Calculated properties

Within CCSD(T)//ωB97X-D3(BJ), the gas-phase dissociative ionization e⁻ + GeMeBr → GeMe⁺ + Br + 2 e⁻ (remark: not checked against measurements) is found to have a reaction threshold energy from thermochemistry at 0 K of 10.54 eV.
CoCl2(C2H4) → CoCl2 + C2H4 (gas phase) was studied in CCSD(T)//ωB97X-D3(BJ) (remark: not checked against measurements), where its D_0 equals 0.58 eV.
Within HSE06//r2SCAN+rVV10, a single Mo adatom on bare Si(100), with buckled dimers (p(2×2)) (remark: the same calculation in r2SCAN+rVV10 missed its lab check on barriers; it lies within the top layers, so is no ordinary adatom; probably depends on the cell's size; assumes that the spin changes freely along the path) is found to have a minimum activation energy for surface diffusion by hopping of 1.004 eV.
The removal of one surface atom as Pd(g) on H-adsorbed Pd(111) (θ = 1.3 H/nm², initially adsorbate-free surface) (0.79 nm^2 surface supercell) was studied in RPBE//r2SCAN+rVV10 (remark: not checked against measurements; an upper bound; its electronic state is in doubt; r2SCAN+rVV10's magnetism here may be an artefact), where its E_rem, lowest value among the sites found, any ligands sourced from the surface equals 3.93 eV.
Within ωB97M-V without VV10//ωB97X-D3(BJ), gaseous Si(OEt)2 (name: diethoxosilicon) (remark: not checked against measurements) is found to have an isotropic static electronic polarizability of 13.2 Å3.
Within r2SCAN+rVV10, single Ta atom on freestanding 1H-WSe2 monolayer with one Se vacancy in the top Se layer (adsorbed from above) (remark: this method missed its lab check) is found to have a z (mid-plane of the sheet = 0) of 1.90 angstrom.
Within DFT (LDA), perovskite SrTiO3 with 4 Ba for Sr in 8 formula units (one quasi-random cell, (001) film at -1% biaxial strain, space group P42mc, pseudocubic axes a ≤ b, single domain at 0 K and fixed strain) (remark: the same calculation in r2SCAN+rVV10 missed its lab check; for one orientation of the dopants; the cell is polar, so this may be a frozen ferroelectric's response; r2SCAN+rVV10 missed a lab check of how strain shifts anatase's soft mode; omits the quantum motion that keeps real SrTiO3 non-polar) is found to have a field-induced polarization perpendicular to the film at 1 MV/cm, for the softer field polarity of 6.24 μC cm⁻² and a stored energy density at an out-of-plane field of 1 MV/cm in the softer direction of 3.42 J/cm³.
P at the [1-100](11-23) STGB in hcp Ru (tilt axis [1-100], boundary plane (11-23)) (one solute per 0.83 nm² of boundary area) was studied in DFT-r2SCAN (remark: not checked against measurements; the host has moments that may be an artifact), where its energy change on moving the solute from a substitutional site in bulk Ru to the free-surface site where cleavage leaves it equals -3.32 eV.
HCOOH adsorbed on dried amorphous SiO2, with strained, exposed Si and 1.4 free OH per nm² (coverage 0.69 per nm², intact) was studied in r2SCAN+rVV10 (remark: this method missed its lab check; one small patch, and a learned potential made the glass; the surface is metastable, as it has a lower form; at best metastable, as a reacted form is lower in r2SCAN+rVV10), where its electronic adsorption energy ΔE_ads, exothermic negative equals -1.01 eV.
Co on Si's site in 4H-SiC in P63mc (4H polytype, charge -1, spin 2, on the hexagonal site of Si, about Cs symmetry, nucleus: C with 4 Si at 1.88 to 1.89 Å, 4.77 Å from the atom with the most spin, mean of 2 alike) was studied in r2SCAN on HSE06 geometries (remark: the ground state is unsure), where its net spin within the atom's Voronoi cell equals 0.016 electrons.
A Mo substitutional in diamond (carbon) was studied in DFT-HSE06 (remark: not converged with the cell's size), where its no-phonon line energy for hole trapping by the defect in charge state -1 equals 4.01 eV, its relaxation energy E_rel (hole capture, initial charge -1) equals 0.04 eV, its free-to-bound emission peak (radiative hole capture, initial q = -1) equals 3.97 eV and its spectral width of the emission at T = 300 K (h⁺ capture, initial q = -1) equals 0.11 eV.
the aqueous conversion of [Cu(C5H7O2)(OH)]⁻ (T-shaped, singlet, ligand bound by 2 carbonyl O) to [Cu(C5H7O2)(OH)]⁻ (linear, singlet, ligand bound by 1 C) (ligand, in any protonation state: acetylacetonate) was studied in ωB97M-V/SMD//B3LYP-D4 with 12 explicit outer waters and a learned potential's vibrations (remark: not checked against measurements; unsure by about 10 kJ/mol), where its standard-state Gibbs free energy change (25 °C) equals 20.0 kJ/mol.
Within LAK on r2SCAN geometries, an O atom (neighbours Zn at 1.89 Å (which has 2 O), Zn at 1.97 Å (4 O), Zn at 2.00 Å (4 O), Zn at 2.12 Å (4 O); 3.31 Å from the defect) at an O vacancy (charge +1; the missing O was bonded to 4 Zn; nearest metals Zn at 1.7 Å, Zn at 1.9 Å, Zn at 2.1 Å, Zn at 2.5 Å and Zn at 3.4 Å) in a-Ga-Zn-O (cation ratio Ga:Zn = 1:5) (remark: a learned potential made the glass; this form is never the stable one in HSE06) is found to have a site-projected s spin magnetisation (PAW sphere) of 0.004 electrons and a p spin population ρp inside the atom's PAW sphere of 0.076 electrons.
An In atom (bonded to 6 O at 2.13 to 2.25 Å) in a-In-Zn-O (cation ratio In:Zn = 1:5) (melt-quench model no. 2, without defects) was studied in DFT-r2SCAN (remark: such values missed their lab check, which had only other elements; a learned potential made the glass), where its nuclear quadrupole interaction constant C_Q(¹¹⁵In) equals 91 MHz and its asymmetry ηQ of the quadrupole coupling tensor equals 0.44.
Within RPBE//rev-vdW-DF2, TiI4* → TiI3* + I* on the Si-terminated C54-TiSi2(111) surface (remark: this method puts whole depositions too far uphill) is found to have a ΔEr (each adsorbed species calculated separately) of -0.59 eV.
the reaction AlH3(N(CH3)3)* → AlH3* + N(CH3)3* on Al/Ni-terminated NiAl(110) precovered with 6.4 Cl per nm² (cell cross-section 0.94 nm^2) was studied in optB88-vdW//rev-vdW-DF2 (remark: the same calculation in rev-vdW-DF2 missed its lab check on clean surfaces' barriers; the search may have missed a lower arrangement of the layer; only an estimate, as no saddle converged), where its apparent activation barrier, referenced to the gas-phase reactant equals -1.05 eV.
Within r2SCAN-D4//ωB97X-D3(BJ), the gas-phase dissociative ionization e⁻ + ZnMe(NHtBu) → ZnMe + NHtBu⁺ (rearranged) + 2 e⁻ (remark: not checked against measurements) is found to have a reaction threshold energy from thermochemistry at 0 K of 8.21 eV.
dissociative electron attachment to gas-phase YOCl yielding YO⁻ + Cl was studied in B2GP-PLYP-D3(BJ)//ωB97X-D3(BJ) (remark: not checked against measurements), where its reaction threshold energy from thermochemistry at 0 K equals 3.42 eV.
Within PBEsol at r2SCAN's lattice, a Zr dopant on a Hf site complexed with a Si dopant on a Hf site in monoclinic hafnium oxide in P21/c (q = 0, point group C1) (remark: the structure may be metastable in r2SCAN) is found to have a mean separation of the defect's silicon atom from 3 neighbouring oxygen atoms of 1.685 angstrom.
Within r2SCAN-D4//ωB97X-D3(BJ), the gas-phase dissociative ionization e⁻ + Si(NMe2)2(OiPr) → Si(NMe2)(OiPr) + NMe2⁺ + 2 e⁻ (remark: not checked against measurements; a ground state's spin is unsure; the ion is taken intact, though it has a lower isomer) is found to have a reaction threshold energy from thermochemistry at 0 K of 10.52 eV.
A Ga atom (with a share of the trapped electrons; neighbours O at 1.86, 1.86 and 1.92 Å; nearest metal In at 2.61 Å; 2.62 Å from the defect) at an O vacancy holding one H (charge -1; as H on metal; the missing O was bonded to 3 In and 1 Ga; nearest metals In at 2.2 Å, In at 2.2 Å, Ga at 2.6 Å, In at 2.9 Å and In at 3.0 Å) in amorphous In-Ga-Zn oxide (In:Ga:Zn = 4:1:1) was studied in r2SCAN ΔSCF (remark: not checked against measurements; a learned potential made the glass; metals trap two of the electrons, and in HSE06 such forms are almost never as stable as charge +1; includes a lasting rearrangement of the glass; without the cell's charged background, about 0.2 eV higher per unit of positive charge), where its Ga 2p binding energy relative to the average for gallium in the defect-free film equals -0.23 eV.
dissociative electron ionisation of isolated Zr(SH)2 (products: Zr(SH), SH⁺, 2 e⁻) was studied in CCSD(T)//ωB97X-D3(BJ) (remark: not checked against measurements; a ground state's spin is unsure), where its reaction threshold energy from thermochemistry at 0 K equals 14.54 eV.
Within transition-state theory on CCSD(T)//PBE0-D3(BJ), the gas-phase reaction SeHF → Se + HF (remark: not checked against measurements; the products need a change of spin) is found to have a lg(k∞/s⁻¹) at T = 200 °C of -8.9, a lg(k∞/s⁻¹) at T = 300 °C of -5.0 and a lg(k∞/s⁻¹) at T = 400 °C of -2.2.
The reaction 1/2 Cl2(g) → Cl(surface) on initially bare Al(111), after adsorbing 4.8 Cl per nm² (0.83 nm² cell) was studied in RPBE//r2SCAN+rVV10 (remark: r2SCAN+rVV10 missed its lab check; a rebuilt layer, which a real surface needn't reach), where its average reaction energy from zero to this coverage equals -1.89 eV and its average reaction energy from 3.6 per nm² to this coverage equals -2.19 eV.